{"formula": "NiPdCuGa", "sg": "F-43m", "xc": "r2SCAN", "intraband plasma frequency [eV]": 6.55, "RMS Fermi velocity [×10⁵ m/s]": 6.37, "product of resistivity and mean free path [×10⁻¹⁶ Ω m²]": 7.74}
{"formula": "Zr₅Bi", "sg": "P6̄2m, No. 189", "xc": "r2SCAN", "spectral reflectance R(λ) at 450 nm [%]": 58, "spectral reflectance R(λ) at 550 nm [%]": 57, "spectral reflectance R(λ) at 633 nm [%]": 61, "spectral reflectance R(λ) at 650 nm [%]": 61}
{"formula": "La₂Ni₄AlSn₃", "sg": "P4̄m2, No. 115", "xc": "r2SCAN", "ε′(633 nm)": -0.83, "imaginary part of the relative permittivity at 633 nm": 13}
{"formula": "Cu4PtO5", "sg": "P2/m", "xc": "r2SCAN", "elastic tensor component C44 [GPa]": 16.7, "elastic tensor component C55 [GPa]": 102, "elastic tensor component C66 [GPa]": 18.7, "elastic tensor component C15 [GPa]": 1.4, "elastic tensor component C25 [GPa]": 12.2, "elastic tensor component C35 [GPa]": -1.7}
{"formula": "Sc₂RhAg", "sg": "P4/mmm, No. 123", "xc": "r2SCAN", "ratio of absorption cross-section to particle volume for a small sphere suspended in water at wavelengths of 400 to 700 nm [μm²/μm³]": 24, "ratio of absorption cross-section to particle volume for a small sphere suspended in water at wavelengths of 700 to 1350 nm [μm²/μm³]": 8.5}
{"formula": "Mg₂AgAu₄Sn", "sg": "R3̄m, No. 166", "xc": "r2SCAN", "Mg–Au nearest-neighbor distance [Å]": 2.79, "Ag–Au nearest-neighbor distance [Å]": 2.85, "Au–Sn nearest-neighbor distance [Å]": 2.89}
{"formula": "Mg₇In₂Ga", "sg": "P3m1, No. 156", "xc": "r2SCAN", "Mg–In nearest-neighbor distance [Å]": 2.82, "Mg–Ga nearest-neighbor distance [Å]": 2.83, "minimum Mg–Mg interatomic distance [Å]": 2.96}
{"formula": "Ca₃YIn₂", "sg": "Pmc2₁, No. 26", "xc": "r2SCAN", "imaginary part of the interband dielectric function at 0.5 eV": 38, "imaginary part of the interband dielectric function at 0.75 eV": 34, "imaginary part of the interband dielectric function at 1 eV": 29, "imaginary part of the interband dielectric function at 1.25 eV": 34, "imaginary part of the interband dielectric function at 1.5 eV": 25, "imaginary part of the interband dielectric function at 2 eV": 16}